According to r2SCAN, orthorhombic Mg3Ni2Si3 (space group Cmcm) has a Drude plasma energy ħΩ_p of 4.75 eV, a vF,rms of 6.20 ×10⁵ m/s, a product of electrical resistivity ρ and carrier mean free path λ of 14.2 ×10⁻¹⁶ Ω m², a smallest principal plasma frequency of 4.03 eV, a maximum Drude plasma frequency of 5.56 eV and a product of bulk resistivity and mean free path (ρ0λ) along the optimal axis of 11.2 ×10⁻¹⁶ Ω m². According to r2SCAN, tetragonal Au8YZn4 (space group I4/mmm) has a Drude plasma energy ħΩ_p of 5.85 eV, a vF,rms of 8.50 ×10⁵ m/s, a product of electrical resistivity ρ and carrier mean free path λ of 12.8 ×10⁻¹⁶ Ω m², a smallest principal plasma frequency of 5.72 eV, a maximum Drude plasma frequency of 6.11 eV and a product of bulk resistivity and mean free path (ρ0λ) along the optimal axis of 11.8 ×10⁻¹⁶ Ω m².